| compound | system | functional | remark | net Bader charge on the adsorbate in the transition state [e] | zero-point correction to the forward barrier [eV] |
|---|---|---|---|---|---|
| the reaction Ru(dmbd)(CO)3* → Ru(CH3C(CH)C(CH2)CH3)(CO)3* + H* on Ru(10-15) | dmbd: 2,3-dimethylbutadiene | rev-vdW-DF2 | it probably has a faster way to split | -1.23 | -0.15 |